Ta2S5 [Pmmn] by PBE (remark: doubtful: it relaxed to a cell whose proportions differ from the given one's by over 8%; without LO-TO splitting) => ω_max(Γ) 539 1/cm
GeHf2N4 [R3m, no. 160] by SevenNet-0 (machine-learned potential) (remark: without LO-TO splitting) => ω_max(Γ) 775 1/cm
Y2SbTe2S [P-3m1, no. 164] by MACE-MPA-0 (machine-learned potential) (remark: without LO-TO splitting) => ω_max(Γ) 259 1/cm
ordered PbS0.25Se0.75 [P4/mmm, no. 123] by r2SCAN (remark: without LO-TO splitting) => ω_max(Γ) 174 1/cm
tetragonal PbO by PBE+D3 (remark: without LO-TO splitting) => ω_max(Γ) 382 1/cm
AlB2-type ScB2 by MACE-MPA-0 (machine-learned potential) (remark: without LO-TO splitting) => ω_max(Γ) 729 1/cm
B2 RuSi, -1.5% strain applied along the [001] axis by PET-MAD-S 1.6 (machine-learned potential) (remark: without LO-TO splitting) => ω_max(Γ) 254 1/cm
BiNb2PS4 [P-3m1, no. 164] by PET-OMAD-S (machine-learned potential) (remark: without LO-TO splitting) => ω_max(Γ) 414 1/cm